Calculated properties

VCrSe2 (C2/m), -1% biaxial strain in the (001) plane by GGA-PBEsol => density of states within about 0.4 eV of the Fermi level 0.656 states/eV per atom, largest spin moment on one atom 3.667 μB
CdZnGe4O10 (Amm2), on the lattice of CdZnSn4O10 by vdW-DF-cx => density of states within about 0.4 eV of the Fermi level 0.308 states/eV per atom